DFT results

With r2SCAN+D3(BJ), we obtain for AuGaSTe (P3m1) a formation energy of -0.12 eV/atom.
Calculations on MgHg3S4 (R3m) with PET-OMAD-S (machine-learned potential) yield a formation energy of -0.49 eV/atom.
Calculations on V2Fe (P-3m1) with GGA-PBEsol yield a formation energy of -0.11 eV/atom.
Calculations on ScO2 (scandium dioxide) (P4_2/mnm) with MACE-MPA-0 (machine-learned potential) yield a formation energy of -2.72 eV/atom.
With DFT-LDA, we obtain for TiTa2WS8 (P2/m) a formation energy of -1.26 eV/atom.
Calculations on Pb3In2O5Se (P4/mmm) with SevenNet-0 (machine-learned potential) yield a formation energy of -1.09 eV/atom.
As measured, Cs2MnCl4 (phase not stated) has a formation enthalpy of -333.8 kcal/mol (298 K, solution calorimetry). Calculations on Cs2MnCl4 (cesium tetrachloromanganate(II)) (I4/mmm) with HSE (remark: not the ground state) yield a formation energy of -1.94 eV/atom.
Calculations on CdSn2O2Cl2 (C2/m) with MS2 (remark: doubtful: it includes the strain energy of another functional's geometry) yield a formation energy of -1.24 eV/atom.
Calculations on Sc3Cu2Cd (P4/mmm) with HSE yield a formation energy of -0.30 eV/atom.
Calculations on PbWO3 (Cmmm) with optB88-vdW (remark: doubtful: it includes the strain energy of another functional's geometry) yield a formation energy of -1.84 eV/atom.
Calculations on HfSnSSe3 (Cm) with r2SCAN+rVV10 yield a formation energy of -0.99 eV/atom.
With DFT-LDA, we obtain for AgCu4Sn (F-43m) a formation energy of 0.01 eV/atom.
With r²SCAN, we obtain for Pb3HgSnS5 (R3m) a formation energy of -0.48 eV/atom.
Calculations on AlYCu2 (Fm-3m) with PET-OMAD-S (machine-learned potential) yield a formation energy of -0.35 eV/atom.
With r²SCAN, we obtain for Pt7Si (Fm-3m) a formation energy of -0.16 eV/atom.
With GGA-PBEsol, we obtain for CoInAl2 (Cmcm) a formation energy of -0.23 eV/atom.